{"compound": "Ga8NAs7", "space_group": "R3", "method": "PBEsol", "heat of formation [eV atom⁻¹]": -0.15}
{"compound": "Mg2Zn2Se3Te", "space_group": "Cm", "method": "PBEsol", "heat of formation [eV atom⁻¹]": -0.84}
{"compound": "Mg2OsRuO8", "space_group": "P2", "method": "HSE06", "remark": "doubtful: it includes the strain energy of another functional's geometry", "heat of formation [eV atom⁻¹]": -1.45}
{"compound": "Ag5Cu2", "space_group": "C2/m", "method": "PBEsol", "heat of formation [eV atom⁻¹]": 0.05}
{"compound": "SiCN2", "space_group": "Pmn21", "method": "vdW-DF3-opt1", "remark": "doubtful: it includes the strain energy of another functional's geometry", "heat of formation [eV atom⁻¹]": -0.16}
{"compound": "ordered GaSe0.75S0.25", "space_group": "P-6m2", "method": "rVV10", "heat of formation [eV atom⁻¹]": -0.60}
{"compound": "Co3NiB4", "space_group": "Pm", "method": "RPA@r2SCAN", "heat of formation [eV atom⁻¹]": -0.23}
{"compound": "Ba4MgAgSn4", "space_group": "Cm", "method": "r2SCAN", "heat of formation [eV atom⁻¹]": -0.68}
{"compound": "Ag2AlGaTe4", "space_group": "Pc", "method": "PBEsol", "heat of formation [eV atom⁻¹]": -0.20}
{"compound": "YRh3P", "space_group": "I4mm", "method": "r2SCAN", "heat of formation [eV atom⁻¹]": -1.00}
{"compound": "Zn2STe", "space_group": "I-42d", "method": "SG4", "heat of formation [eV atom⁻¹]": -0.52}
{"compound": "VCoNi2Si5", "space_group": "Imm2", "method": "LDA", "remark": "doubtful: it includes the strain energy of another functional's geometry", "heat of formation [eV atom⁻¹]": -0.44}
{"compound": "SrZn", "space_group": "Pnma", "method": "r2SCAN+D3(BJ)-ATM", "heat of formation [eV atom⁻¹]": -0.19}
{"compound": "Ga2SSeTe", "space_group": "Cc", "method": "MACE-MPA-0+D3(BJ) (machine-learned potential)", "heat of formation [eV atom⁻¹]": -0.54}
{"compound": "Ni3Fe", "space_group": "P4/nmm", "method": "r2SCAN", "heat of formation [eV atom⁻¹]": -0.02}
{"compound": "BaAu2F12", "space_group": "P-4m2", "method": "PET-MAD-S 1.6+D3(BJ) (machine-learned potential)", "heat of formation [eV atom⁻¹]": -1.71}
{"compound": "CdGe2O5", "space_group": "P-1", "method": "r2SCAN+D3(BJ)-ATM", "heat of formation [eV atom⁻¹]": -1.74}
{"compound": "AgOF", "space_group": "C2/m", "method": "LDA", "remark": "doubtful: it includes the strain energy of another functional's geometry", "heat of formation [eV atom⁻¹]": -0.64}
{"compound": "InAl2Se3", "space_group": "C2/m", "method": "PBEsol", "remark": "doubtful: it includes the strain energy of another functional's geometry", "heat of formation [eV atom⁻¹]": -0.59}
{"compound": "TaNiAl6", "space_group": "C2", "method": "HSE06", "heat of formation [eV atom⁻¹]": -0.29}
{"compound": "ordered HgSe0.75S0.25", "space_group": "Cm", "method": "MACE-MPA-0 (machine-learned potential)", "heat of formation [eV atom⁻¹]": -0.19}
{"compound": "Pb6STeSe4", "space_group": "Cm", "method": "r2SCAN", "heat of formation [eV atom⁻¹]": -0.64}
{"compound": "TiCu5Ag3", "space_group": "Imm2", "method": "HSE06", "remark": "doubtful: it includes the strain energy of another functional's geometry", "heat of formation [eV atom⁻¹]": 0.15}
{"compound": "Al5N2AsSb2", "space_group": "Imm2", "method": "r2SCAN", "heat of formation [eV atom⁻¹]": -0.49}
{"compound": "SnSiGe2Se8", "space_group": "C2", "method": "MACE-MPA-0 (machine-learned potential)", "heat of formation [eV atom⁻¹]": -0.32}
{"compound": "TiAg3Zn12", "space_group": "P4/mmm", "method": "HSE06", "heat of formation [eV atom⁻¹]": -0.06}
{"compound": "Cd4Al3GaAs4S4", "space_group": "R3m", "method": "r2SCAN", "heat of formation [eV atom⁻¹]": -0.73}
{"compound": "Ca2AlGeAs", "space_group": "P21/m", "method": "SevenNet-0 (machine-learned potential)", "heat of formation [eV atom⁻¹]": -0.80}
{"compound": "Sc3IrGa5", "space_group": "P-62m", "method": "HSE06", "remark": "doubtful: it includes the strain energy of another functional's geometry", "heat of formation [eV atom⁻¹]": -0.85}
{"compound": "TaMo3W4B4", "space_group": "Amm2", "method": "r2SCAN+SOC", "remark": "doubtful: it includes the strain energy of another functional's geometry", "heat of formation [eV atom⁻¹]": -0.35}
{"compound": "ordered W0.4Mo0.6Se2", "space_group": "Cm", "method": "r2SCAN+rVV10", "remark": "doubtful: it includes the strain energy of another functional's geometry", "heat of formation [eV atom⁻¹]": -0.69}
{"compound": "Sc3In2Te6", "space_group": "C2/m", "method": "PET-OMat-S (machine-learned potential)", "heat of formation [eV atom⁻¹]": -0.92}